Calculated properties

[DFT-HSE06] Ir8As23N (space group Pm): ρ = 9.14 g/cm3, ΔE vs. competing phases = 109 meV/atom
[r2SCAN+rVV10] Rb2Zr3Te6 (rubidium zirconium telluride) (space group C2/m): net magnetic moment μ = 0.00 μB/atom
[the study of a defect (r2SCAN+rVV10, against HSE06's band edges)] CdGaSbTe (space group R3m), zinc at an interstitial site: defect formation energy for a midgap Fermi level, minimized over the allowed atomic chemical potentials = 1.15 eV, interstitial formation energy at mid-gap (elemental reference) = 1.11 eV
[DFT-r2SCAN] Mn4N3 (manganese nitride) (space group P4/mmm): volume per atom = 10.1 Å³/atom